Calculated properties

Within MACE-MPA-0 (machine-learned potential), YPdGe$_{2}$ in R-3m, rhombohedral (remark: without LO-TO splitting) is found to have a highest optical phonon frequency at Γ of 198 cm⁻¹.
ordered Mg$_{0.5}$Zn$_{0.5}$Se in Pmn2$_{1}$, orthorhombic was studied in PBEsol, where its polycrystalline shear modulus in the Voigt-Reuss-Hill approximation equals 16.38 GPa, its VRH Young's modulus equals 43.55 GPa, its ν$_{H}$ equals 0.329, its polycrystalline longitudinal sound velocity equals 3.714 km/s and its speed of sound (shear waves, polycrystal) equals 1.874 km/s.
Within HSE06, SnPb$_{3}$STe$_{3}$ in Pmm2, orthorhombic is found to have a formation energy of -0.43 eV/atom.
Al$_{3}$PAs$_{2}$ in I4/mmm, tetragonal was studied in PBEsol, where its cell volume per atom equals 17.4 Å³ per atom.
PdIn$_{2}$ in Fm-3m, cubic was studied in HSE06, where its cell volume per atom equals 21.9 Å³ per atom.
Within SevenNet-l3i5 (machine-learned potential), Heusler ZrAu$_{2}$In is found to have a lowest zone-centre optic mode frequency (negative when imaginary) of 52.81 cm⁻¹.
Within PET-OMat-S (machine-learned potential), HfZrMoRh in P4mm is found to have a cell volume per atom of 18.0 Å³ per atom.
NiSiP in F-43m, cubic (with the lattice vectors of NiAlP) was studied in r2SCAN+rVV10, where its electronic DOS in a window of about ±0.2 eV centered on the Fermi energy equals 0.520 states/eV per atom, its average v$_{F}$ equals 5.715 10⁵ m/s, its maximum site-projected spin moment equals 0.000 μ_B, its free-carrier plasma energy averaged over all directions equals 6.157 eV and its direction-averaged ρλ equals 8.349 10⁻¹⁶ Ω m².
Ba3Ga4O9 in R-3m was studied in r2SCAN, where its calculated density equals 6.810 g/cm³, its average nearest-neighbor distance ⟨d$_{NN}$⟩ equals 2.124 Å, its lattice parameter along the a axis equals 5.578 Å, its c lattice constant equals 22.67 Å and its mean Ga-site bond distance (CN = 6) equals 2.035 Å.
Ba$_{3}$InO in Pm-3m, cubic was studied in PBEsol, where its cell volume per atom equals 31.8 Å³ per atom.
CdSiPBi in I2$_{1}$2$_{1}$2$_{1}$, orthorhombic (+2.4% axial strain in the [010] direction) was studied in AM05, where its cell volume per atom equals 26.5 Å³ per atom.
Within PBEsol, ordered Ba$_{2}$ZnSb$_{1.5}$P$_{0.5}$ in Cm, monoclinic is found to have a lowest zone-centre optic mode frequency (negative when imaginary) of 42.68 cm⁻¹.
Within SCAN+rVV10, Au$_{2}$AgIn in P4/mmm, tetragonal is found to have a formation energy of -0.17 eV/atom.
RbNaCdF$_{6}$ in P312, trigonal (shear strain of +3% between the [11-20] and [0001] directions) was studied in r2SCAN (remark: without LO-TO splitting), where its highest optical phonon frequency at Γ equals 458 cm⁻¹.
Within HSE06, ordered K$_{0.5}$Rb$_{0.5}$NaSe in P4mm, tetragonal is found to have a calculated E$_{g}$^dir of 2.978 eV.
IrSbTe in Pca21 was studied in PBEsol, where its polycrystalline shear modulus in the Voigt-Reuss-Hill approximation equals 84.19 GPa, its VRH Young's modulus equals 210.2 GPa, its ν$_{H}$ equals 0.248, its polycrystalline longitudinal sound velocity equals 4.743 km/s and its speed of sound (shear waves, polycrystal) equals 2.745 km/s.
Within HSE06, Hf2Al in I4/mcm (on the lattice of Hf2Si) is found to have a calculated band-gap energy of 0.00 eV.
Within r2SCAN+SOC, HfTaNbIr in F-43m, cubic is found to have a formation energy of -0.49 eV/atom.
La$_{4}$Pd$_{2}$Zn$_{2}$BC in I4/mmm, tetragonal (-1.2% axial strain in the [100] direction) was studied in PET-MAD-S 1.6 (machine-learned potential), where its cell volume per atom equals 23.1 Å³ per atom.
K$_{2}$PtS$_{2}$ in Cmc2$_{1}$, orthorhombic (at a pressure of 4 GPa) was studied in r2SCAN, where its calculated E$_{g}$^dir equals 2.074 eV.
BaSr$_{2}$NiSi$_{2}$O$_{8}$ in P-3m1, trigonal was studied in MACE-MPA-0 (machine-learned potential), where its cell volume per atom equals 13.5 Å³ per atom.
Lu$_{2}$InSn$_{3}$O$_{6}$ in C2/m, monoclinic ((010)-plane biaxial strain: -2%) was studied in SevenNet-l3i5 (machine-learned potential), where its cell volume per atom equals 15.7 Å³ per atom.
FrCsPb$_{2}$F$_{6}$ in Fm-3m, cubic was studied in r2SCAN, where its formation energy equals -2.69 eV/atom.
ZrCoGe$_{2}$Si$_{2}$ in R3m, rhombohedral was studied in r2SCAN, where its electronic DOS in a window of about ±0.2 eV centered on the Fermi energy equals 0.262 states/eV per atom, its free-carrier plasma energy averaged over all directions equals 3.960 eV, its bare in-plane plasma frequency ω$_{p}$,ab equals 3.722 eV, its unscreened plasma frequency along c equals 4.398 eV, its direction-averaged ρλ equals 19.73 10⁻¹⁶ Ω m² and its in-plane ρλ product equals 21.95 10⁻¹⁶ Ω m².